compound & system & method & remark & nuclear quadrupole coupling constant C_Q of ¹⁷O [MHz] \\
\hline
amorphous InGaZnO4 & O atom (bonded to 1 In, 1 Ga and 1 Zn at 1.79 to 2.14 Å), defect-free, quenched sample 5 & LAK on r²SCAN geometries & such values missed their lab check; a learned potential made the glass & 5.06 \\